{"compound": "C2H3AuClN", "space_group": "P21/m", "method": "rev-vdW-DF2", "calculated smallest valence-to-conduction band gap at the same k-point [eV]": 3.534}
{"compound": "CdGaPSe", "space_group": "R3m", "method": "evGW@r2SCAN", "calculated smallest valence-to-conduction band gap at the same k-point [eV]": 1.803}